DFT results

1. ordered Cd0.5Hg0.5Se (P3m1), +1.5% uniaxial strain along [1-100]: PBE avg. transverse strain εT -0.529 %
2. PbSnCTe (R3m), +2% uniaxial strain along [11-20]: rev-vdW-DF2 avg. transverse strain εT -0.659 %
3. SrGaAl2Si (P-3m1), +2% uniaxial strain along [1-100]: r2SCAN avg. transverse strain εT -0.612 %
4. Cr2Se3 (R-3), +1.5% uniaxial strain along [0001]: PBEsol avg. transverse strain εT -0.423 %
5. Nb2C (P-3m1), -1.5% uniaxial strain along [11-20]: PBE avg. transverse strain εT 0.428 %
6. delta-GaSe (P63mc), +0.5% uniaxial strain along [11-20]: r2SCAN+D3(BJ) avg. transverse strain εT -0.100 %
7. CrTi4NbN6 (P-3m1), -1% uniaxial strain along [0001]: PBEsol avg. transverse strain εT 0.286 %
8. ScAlO3 (R32), +2% uniaxial strain along [0001]: PBEsol avg. transverse strain εT -0.465 %
9. Ge2As2Te5 (P-3m1), +1% uniaxial strain along [11-20]: rev-vdW-DF2 avg. transverse strain εT -0.316 %
10. HfTa5C6 (P-3m1), +1.2% uniaxial strain along [0001]: PBEsol avg. transverse strain εT -0.300 %
11. ordered Cd0.5Zn0.5Te (P3m1), +0.75% uniaxial strain along [11-20]: PBEsol avg. transverse strain εT -0.231 %
12. AgAlS2 (P3m1), +2% uniaxial strain along [1-100]: PBEsol avg. transverse strain εT -0.503 %
13. tetragonal barium titanate, +1.2% uniaxial strain along [001]: PBE avg. transverse strain εT -0.251 %
14. ZrTaWC3 (P-3m1), -1.6% uniaxial strain along [1-100]: PBEsol avg. transverse strain εT 0.423 %
15. WMoS4 (R3m), -1.5% uniaxial strain along [1-100]: PBE+D3(BJ) avg. transverse strain εT 0.323 %
16. Li8GeO6 (P63cm), -0.5% uniaxial strain along [1-100]: PBEsol avg. transverse strain εT 0.120 %
17. TaTi4C5 (R-3m), +3% uniaxial strain along [0001]: r2SCAN avg. transverse strain εT -0.544 %
18. GeSi2N4 (R3m), +1.5% uniaxial strain along [0001]: PBE avg. transverse strain εT -0.152 %
19. ordered Hf0.25Zr0.75O2 (P-4m2), -1% uniaxial strain along [110]: PBEsol avg. transverse strain εT 0.215 %
20. Co2GaAl (P4/mmm), +2% uniaxial strain along [110]: PBEsol avg. transverse strain εT -0.486 %
21. ordered W0.25Mo0.75N (P-6m2), +2% uniaxial strain along [1-100]: LDA avg. transverse strain εT -0.468 %
22. Ti5Ge3 (P63/mcm), -1.5% uniaxial strain along [0001]: PBEsol avg. transverse strain εT 0.212 %
23. Mo3CrN4 (P-3m1), -1.6% uniaxial strain along [1-100]: PBEsol avg. transverse strain εT 0.389 %
24. Ce2MnN2Cl2 (I4/mmm), +3% uniaxial strain along [001]: PBEsol avg. transverse strain εT -0.358 %